bare Mo(110) versus amorphous Si3N4 with 4.3 F and 4.3 NH per nm², initial uptake of MoCl5 after the inhibitor (dimethylamino)trimethylsilane (100 Pa; a full layer wherever it stays), precursor pressure of 10 Pa by transition-state theory on optB88-vdW//r2SCAN+rVV10 (no better than guessing on published processes) (remark: r2SCAN+rVV10 missed its lab check on sticking probabilities; first steps on ideal surfaces, not a film's selectivity; one patch of a glass that a learned potential made; the limits are for a further step that takes 1 s or no time; the slab has a lower form; this approach missed its lab check on selectivity; uptake on Mo(110) may be too high) -> lower limit of log10 of the uptake rate on Mo(110) over that on fluorinated Si3N4 (250 °C) 0.2, lower limit of log10 of the uptake rate on Mo(110) over that on fluorinated Si3N4 (400 °C) 0.8, lower limit of log10 of the uptake rate on Mo(110) over that on fluorinated Si3N4 (550 °C) 1.4, upper limit of log10 of the uptake rate on Mo(110) over that on fluorinated Si3N4 (250 °C) 3.1, upper limit of log10 of the uptake rate on Mo(110) over that on fluorinated Si3N4 (400 °C) 3.4, upper limit of log10 of the uptake rate on Mo(110) over that on fluorinated Si3N4 (550 °C) 3.5